Simulation summary

CoGe2Pd5Si (space group Pm) | DFT-PBE | net magnetic moment μ 0.12 μB/atom
NaO2Pb (space group P4/mmm) | rSCAN | calculated band-gap energy 0.00 eV